DFT results

- HfF4(100) with one added HfF4 unit, reaction Hf(OCH3)2* + 2 F* → HfF2(OCH3)2(g) at the added Hf atom (originally bonded to 6 F), 1.52 nm² cell: RPBE//r2SCAN+rVV10 (remark: not checked against measurements) energy to desorb the etch product -0.53 eV
- amorphous InGaZnO_x (In/Ga/Zn molar ratio 2/1/3), O atom (neighbours In at 2.07 Å (which has 5 O), In at 2.16 Å (5 O), In at 2.21 Å (6 O), Zn at 2.37 Å (6 O)), sample 2, generated by quenching, no defect introduced, smeared by 1 eV, energy axis anchored to the peak position measured for ZnO: LAK with a full core hole on r2SCAN geometries (remark: such values missed their lab check; a learned potential made the glass) rising-edge energy at 0.25 Mb in the O K-edge absorption spectrum 531.13 eV, centroid energy of the O K-edge absorption spectrum between 528 and 548 eV 538.04 eV, location of the 1st of 4 maxima in the O K-edge absorption cross-section 533.9 eV, energy of the 2nd of 4 peaks in the O K-edge XANES 536.9 eV, E_peak (O K-edge absorption, peak 3 of 4) 539.5 eV, O K-edge XANES peak energy (peak 4 of 4) 544.8 eV
- interstitial H near the interface of HfSiO4 on Si(001), 0.2 Å into the amorphous HfSiO4 from interface 2, the lower (001) face of Si against HfSiO4, bonded to 2 Si at charge +1, bonded to 1 Si at charge -1: HSE06 (remark: one site in one model) net spin magnetic moment in charge state 0 1 μ_B, closest-neighbor bond length of the H atom, to Si, charge state 0 1.478 Å, IAO charge of the H atom, charge state 0 -0.13 e, max. Hirshfeld spin per atom (Si, q = 0) 0.47 μ_B
- Si-site Ni at the (113) twin boundary in the C54 phase of TiSi2, one solute per 0.72 nm² of boundary, lattice parameters ordered a < b < c: PBEsol (remark: not checked against measurements) energy of the solute at its most stable segregation site minus that on a substitutional site in bulk TiSi2 -2.14 eV
- CH3CH2I* → CH2CH2I* + H* reaction on toluene-precovered (1.1 toluene/nm²) Mo(110), surface cell area 1.75 nm²: r2SCAN+rVV10//rev-vdW-DF2 (remark: the same calculation in rev-vdW-DF2 missed its lab check on clean surfaces' barriers; the path may rise further; any barrier to entering the layer is left out; only an estimate, as no saddle converged; further bonds break past the saddle) saddle-point energy with respect to the gaseous reactant -1.34 eV
- GaN capped with SiO2 on its polar surfaces, N atom (bonded to 4 Ga at 1.89 to 2.01 Å; 2.8 Å from the defect's centre; 1.4 Å into the GaN from the interface at the Ga face (0001) of GaN) at an O vacancy with added F (charge 0; spin moment 1 μB; 1.0 Å into the amorphous SiO2 from the interface at the Ga face (0001) of GaN) in a stack: PBEsol ΔSCF on HSE06 geometries (remark: atoms' shifts narrowly missed their lab check; one small model of the interface) N 1s chemical shift due to initial-state effects, relative to the same atom in the defect-free system 0.35 eV, final-state component of the N 1s CLS vs. the same atom in the defect-free cell -0.16 eV
- clean Ru(0001), band of the symmetric Ru-N stretch of N bonded to two C and two Ru (mixed with the Ru-C stretch of CH2 bonded to N and Ru; one mode per cell) at the reacting site after the step NMe2* → MeN=CH2* + H* (earlier: NMe2 is adsorbed alone), cell area 1.0 nm²: rev-vdW-DF2 (remark: the product may have lower forms) mean bond distance of the stretching bonds 2.105 Å
- amorphous In-Ga-Zn oxide (In:Ga:Zn = 1:2:1), Ga atom (bonded to 5 O; 3.37 Å from the defect) at an O vacancy with one H 3.9 Å away (charge -1; as H on metal; the missing O was bonded to 2 Ga and 1 Zn; the metals nearest to the vacant site are Ga at 1.3 Å, Ga at 2.1 Å, In at 2.1 Å, Ga at 3.3 Å and Ga at 3.4 Å): LAK on r2SCAN geometries (remark: such values missed their lab check; a learned potential made the glass; metals trap two of the electrons, and in HSE06 such forms are almost never as stable as charge +1; the sign means little, as η is near 1) ⁷¹Ga quadrupolar coupling constant C_Q -18.3 MHz
- Ir (Fm-3m), cleavage along a (111) plane doped with Se at Ir sites, 1 Se per 4 primitive in-plane unit cells (planar density 3.91 × 10¹⁴ cm⁻²), electrically neutral cell, fracture plane between layers initially 2.22 Å apart: PBEsol on rescaled r2SCAN geometries (remark: not checked against measurements) change in work of separation per Se solute atom vs. the undoped crystal, without surface relaxation -1.67 eV, peak cohesive stress in unrelaxed cleavage, approximated by the stress at r2SCAN's peak-stress opening 34.8 GPa, relative change in peak traction compared with the pure crystal, estimated at the r2SCAN peak opening -22.1 %
- perovskite cell of 8 SrZrO3 units with 1 of its strontium atoms replaced by magnesium, stress-free cell, Pm, pseudocubic setting with a ≤ b ≤ c: PBEsol (remark: not checked against measurements) unit-cell edge length a 4.071 Å, lattice parameter b 4.076 Å, lattice constant c 4.083 Å, cell volume per formula unit 67.75 Å³, average cation–anion–cation bond angle between linked octahedra 153.0 deg, max. cell-angle deviation from 90° 1.0 deg
- β-Si3N4(10-10), initially bare, with 2 N replaced by 3 O at 3.0 per nm², recoil ejection of SiO3 from the surface, E_kick = 27.13 eV away from the surface along its normal, on SiO3 as a whole incl. bridging ligands, single run, 1 Si-N and 3 O-Si anchoring bonds, Si 1.04 Å below the topmost atom, 1.32 nm² cell, 0 K: r2SCAN molecular dynamics spin magnetic moment within the atom-centered spheres of the SiO3 at 6.58 fs into the trajectory 0.00 μ_B, spin magnetic moment within the atom-centered spheres of the SiO3 at 13.52 fs into the trajectory 0.00 μ_B, spin magnetic moment within the atom-centered spheres of the SiO3 at 22.25 fs into the trajectory 0.00 μ_B, spin magnetic moment within the atom-centered spheres of the SiO3 at 31.61 fs into the trajectory 0.00 μ_B, spin magnetic moment within the atom-centered spheres of the SiO3 at 42.15 fs into the trajectory 0.64 μ_B, spin magnetic moment within the atom-centered spheres of the SiO3 at 52.75 fs into the trajectory 0.84 μ_B
- one additional N atom incorporated in an amorphous W2C matrix, averaged over structural models: r²SCAN (remark: not checked against measurements; the chain of hops may not join up in DFT; a learned potential made the glass) ZPE correction to E_perm from N2 gas 0.00 eV
- Ge(100)-p(2×2) (clean, buckled dimers), W atom (in F4W; bonded to 4 F, and to 3 Ge of the surface) of the adsorbed product of the step WF5* → WF4* + F* (earlier: WF6 dissociates at its bond to F), θ = 0.78 nm⁻²: HSE06 ΔSCF on r2SCAN+rVV10 geometries (remark: not checked against measurements; the product may have lower forms; less sure, as electrons probably drifted into a level that the hole pulls down; less sure for a transition metal in a compound) W 4f7/2 BE shift from W with 6 bonded F neighbors in WF6 vapor -7.41 eV
- amorphous indium gallium oxide with an atomic In:Ga ratio of 1:5, O atom (bonded to 1 In and 2 Ga; 3.95 Å from the defect) at interstitial H (charge +1; as a hydroxyl; nearest metals Ga at 2.3 Å, Ga at 2.5 Å, Ga at 2.6 Å, Ga at 3.0 Å and Ga at 3.2 Å): LAK on r2SCAN geometries (remark: such values missed their lab check; a learned potential made the glass) C_Q(¹⁷O) 4.34 MHz
- W (Im-3m), W interstitial at the 1/2⟨111⟩ 71° mixed dislocation, b = 1/2⟨111⟩, line direction ⟨111⟩, slip plane (110), defect spacing of 8.2 Å along the line: PBEsol separation between the most favourable binding site and the centre of the dislocation core 1.8 Å, excess Voronoi cell volume at its preferred segregation site in the solute-free core 9.0 %
- amorphous indium zinc oxide with an atomic In:Zn ratio of 1:5, O atom (bonded to 4 Zn at 1.92 to 1.99 Å), undefected host, quenched structure no. 5: r²SCAN (remark: such values missed their lab check; a learned potential made the glass) C_Q(¹⁷O) -1.41 MHz, asymmetry ηQ of the quadrupole coupling tensor 0.46